Ni-Pt-Zn compound NiPtZn2 (Pmmn)
functional: r²SCAN
average volume per atom: 13.0 Å^3/atom

Rh4CuGa3 (Pmmm)
functional: r²SCAN
Rh 4d projected DOS at the Fermi level (states/eV per Rh atom): 0.62
Cu 3d projected DOS at the Fermi level (states/eV per Cu atom): 0.48
Ga 4s projected DOS at the Fermi level (states/eV per Ga atom): 0.017
Ga 4p projected DOS at the Fermi level (states/eV per Ga atom): 0.091

Co4InO8 (C2/m)
functional: HSE
size of the largest magnetic moment inside any cobalt atomic sphere: 0.92 μB

Sc4Te5S (C2/m)
functional: HSE
calculated electronic band gap: 0.00 eV

La2Pd2Au (Cmmm)
functional: r²SCAN
number of 5d electrons per gold atom in filled states: 9.6
Au 5d-band center vs. EF (occupied states): -4.64 eV

Na1 O7 P2 Ti1 (P21/c)
functional: r2SCAN+U
number of 3d electrons per titanium atom in filled states: 2.0
occupied Ti 3d band center relative to the valence band maximum: -3.33 eV
number of 3p electrons per phosphorus atom in filled states: 1.0
occupied P 3p band center relative to the valence band maximum: -7.44 eV
number of 2p electrons per oxygen atom in filled states: 4.9
occupied O 2p band center relative to the valence band maximum: -5.28 eV

ZrVW (Imma)
functional: r²SCAN
bare plasma frequency ωpl: 4.01 eV
root mean square (RMS) electron velocity on the Fermi surface: 3.03 ×10⁵ m/s
ρλ: 10.3 ×10⁻¹⁶ Ω m²
lowest plasma frequency ωp: 3.41 eV
maximum plasma frequency: 4.89 eV
resistivity × MFP along the best axis: 7.37 ×10⁻¹⁶ Ω m²

C12H8N2O4Zn (Fdd2)
functional: r2SCAN+rVV10
pressure derivative of the band gap: -147 meV/GPa
calculated derivative of the band gap with respect to ln V: 2.05 eV
calculated direct band gap deformation potential ∂Eg,dir/∂ln V: 1.81 eV
bulk modulus: 13.9 GPa

Ca2CuAu4Ge3 (P-4m2)
functional: r²SCAN
average Ca Bader charge: 1.47 e
average Cu Bader charge: 0.13 e
average Au Bader charge: -0.87 e
average Ge Bader charge: 0.13 e

cesium sodium plutonium oxide Cs2NaPu3O12 (R-3m)
functional: r²SCAN
density of states effective mass for electrons: 3.2 m₀
conduction-band effective DOS at room temperature: 1.5e+20 cm^-3
energy offset of the next same-spin conduction band: 0.23 eV
energy separation to the opposite-spin conduction band minimum: 0.05 eV
effective mass (holes): 7.1 m₀
valence-band density-of-states effective mass: 4.8 m₀

ordered Hf2.5Ti0.5Fe2 (P4/mmm)
functional: r²SCAN
average Hf Bader charge: 1.02 e
average Ti Bader charge: 0.21 e
average Fe Bader charge: -1.33 e

Mn2CoGe (Imm2)
functional: r²SCAN
relative change in magnetic moment per unit volumetric strain, (dM/M)/(dV/V): 0.75
bulk modulus: 115 GPa

Ba2Pd2Cu15 (R-3m)
functional: r²SCAN
number of 5p electrons per barium atom in filled states: 6.0
Ba 5p-band center vs. EF (occupied states): -13.21 eV
number of 4d electrons per palladium atom in filled states: 9.5
Pd 4d-band center vs. EF (occupied states): -2.87 eV
number of 3d electrons per copper atom in filled states: 9.8
Cu 3d-band center vs. EF (occupied states): -2.90 eV

B2 Hf1 O6 Sn1 (R-3)
functional: r2SCAN + SOC
energy separation of the spin-split valence bands: 0.00 meV
valence-band spin-splitting coefficient α: 0.00 eV Å
energy separation of the spin-split conduction bands: 0.00 meV
conduction-band spin-splitting coefficient α: 0.00 eV Å

Br4 Fr2 I2 Nb1 (I4/mmm)
functional: r2SCAN+rVV10
formation energy: -1.42 eV atom⁻¹

magnesium tin chloride Mg3SnCl8 (R-3m)
functional: r2SCAN+rVV10
in-plane (ab) electron effective mass: 0.58 m₀
electron effective mass me* along the c direction: 16 m₀

Hf-Mn-Ir compound Hf3MnIr2 (P4/mmm)
functional: r²SCAN
average Hf Bader charge: 1.57 e
average Mn Bader charge: -1.04 e
average Ir Bader charge: -1.83 e

francium barium niobium oxide FrBa2Nb3O10 (P4/mmm)
functional: r²SCAN
in-plane (ab) electron effective mass: 0.31 m₀

Mn2Pt5Zn (Pbam)
functional: r²SCAN
elastic constant C44: 110 GPa
elastic constant C55: 111 GPa
elastic constant C66: 50.7 GPa

silver molybdenum oxide Ag2Mo2O7 (P-1)
functional: r²SCAN
Bader volume averaged over Ag sites: 18.4 Å3
Bader volume averaged over Mo sites: 9.2 Å3
Bader volume averaged over O sites: 13.3 Å3

CaAg2SnS4 (I-42m)
functional: r2SCAN+rVV10
electron effective mass m*: 0.28 m₀

Ba-Mg-In compound Ba6Mg5In (Immm)
functional: r²SCAN
bulk elastic modulus: 18 GPa

Mo-Cr-Mn-Ga compound MoCrMnGa (F-43m)
functional: HSE
calculated electronic band gap: 0.00 eV

Ag3SnCl7 (Cm)
functional: r2SCAN+rVV10 shifted to the HSE06 gap
refractive index at 35° from [001] at a wavelength of 589 nm: 2.05
real part of the refractive index for E ∥ b at 589 nm: 2.09
589 nm refractive index along an indicatrix axis inclined at 20° to a: 2.12